DFT results

When Ag on Zn's site next to N on O's site in wurtzite ZnO [P63mc] (charge +1, spin 1/2, about Cs symmetry, nucleus: Zn with 3 O at 1.94 to 1.96 Å, 3.09 Å from the atom with the most spin, mean of 2 alike) is calculated with DD-PBE0 on HSE06 geometries (remark: this charge is never the stable one; the ground state is unsure), the ⁶⁷Zn quadrupolar coupling constant CQ is 29.6 MHz and the local spin population from Voronoi analysis is -0.087 electrons.

When a substitutional Ge impurity at the Al site complexed with a substitutional Zn impurity at the Al site in aluminum nitride (AlN) (charge +1, spin 1/2, about C1 symmetry, nucleus: Zn with 4 N at 1.95 to 2.22 Å, part of the defect, 2.22 Å from the atom with the most spin) is calculated with HSE06 hybrid DFT, the ⁶⁷Zn quadrupolar coupling constant CQ is 52.1 MHz, the EFG asymmetry parameter η is 0.19, the local spin population from Voronoi analysis is 0.047 electrons, the PAW-sphere s spin population of the atom is -0.012 electrons, the atomic p spin population ρp (PAW sphere) is 0.017 electrons and the d-orbital spin population in the atom's PAW sphere is 0.044 electrons.

We ran HSE06 hybrid DFT on a substitutional C impurity at the O site complexed with a substitutional Zn impurity at the Al site in α-alumina [R-3c] (charge +2, spin 1/2, about C1 symmetry, nucleus: Zn with 3 O at 1.85 to 2.13 Å and 1 C at 2.11 Å, part of the defect, 2.11 Å from the atom with the most spin) and found that its ⁶⁷Zn quadrupolar coupling constant CQ is -29.4 MHz, its EFG asymmetry parameter η is 0.84, its local spin population from Voronoi analysis is 0.047 electrons, its PAW-sphere s spin population of the atom is 0.011 electrons, its atomic p spin population ρp (PAW sphere) is 0.018 electrons and its d-orbital spin population in the atom's PAW sphere is 0.012 electrons.

When Se on Si's site next to Zn on Si's site in diamond cubic Si [Fd-3m] (charge +1, spin 1/2, about Cs symmetry, nucleus: Zn with 3 Si at 2.33 to 2.40 Å and 1 Se at 2.62 Å, part of the defect, 2.4 Å from the atom with the most spin) is calculated with DD-PBE0 on HSE06 geometries (remark: probably depends on the cell's size; the sign means little, as η is near 1), the ⁶⁷Zn quadrupolar coupling constant CQ is -35.8 MHz.

We ran r2SCAN on HSE06 geometries on a substitutional Zn impurity at the Si site in 3C-silicon carbide [F-43m] (3C polytype, charge +1, spin 3/2, about Td symmetry, nucleus: Zn with 4 C at 2.07 Å, part of the defect, 2.07 Å from the atom with the most spin) and found that its ⁶⁷Zn quadrupolar coupling constant CQ is 0.00 MHz and its local spin population from Voronoi analysis is 0.217 electrons.

When a substitutional Mg impurity at the Zn site complexed with a substitutional W impurity at the In site in IGZO (InGaZnO4) [P2/m] (Ga and Zn ordered in rows, charge +1, spin 1, on the In site with 6 O at a mean 2.19 Å, about C1 symmetry, nucleus: Zn with 4 O at 1.96 to 2.04 Å, 3.55 Å from the atom with the most spin) is calculated with r2SCAN on HSE06 geometries (remark: sensitive to the k-mesh), the ⁶⁷Zn quadrupolar coupling constant CQ is 7.54 MHz and the local spin population from Voronoi analysis is 0.002 electrons.

When a substitutional Nb impurity at the Sn site complexed with a substitutional Zn impurity at the Sn site in cassiterite (tin dioxide) (charge 0, spin 1/2, about Cs symmetry, nucleus: Zn with 5 O at 2.00 to 2.27 Å, part of the defect, 2.27 Å from the atom with the most spin) is calculated with DD-PBE0 on HSE06 geometries, the ⁶⁷Zn quadrupolar coupling constant CQ is 19.8 MHz and the local spin population from Voronoi analysis is -0.004 electrons.

We ran r2SCAN on HSE06 geometries on Sc on Ga's site next to Zn on Ga's site in wurtzite GaN [P63mc] (charge 0, spin 1/2, about Cs symmetry, nucleus: Zn with 4 N at 1.97 to 2.22 Å, part of the defect, 2.22 Å from the atom with the most spin) and found that its ⁶⁷Zn quadrupolar coupling constant CQ is 41.2 MHz and its local spin population from Voronoi analysis is 0.036 electrons.